Simulation summary

## orthorhombic Rh3 Ta2 [Fdd2]
HSE06 results
density of states within about 0.2 eV of the Fermi energy: 0.475 states/eV per atom

## rhombohedral Cr1 Ga2 O6 Sc1 [R3]
AK13 results
remark: doubtful
CBM effective mass: 2.70 m0

## trigonal Al6 Co1 Cu2 Rh1 (112̄0) surface [P3m1], 6.1-Å-thick slab
r2SCAN results
vacuum work function: 4.69 eV

## rhombohedral LaBr₂ (lanthanum dibromide) [R3m], sheet, thickness of 2 layers
BEEF-vdW results
theoretical bandgap energy: 0.00 eV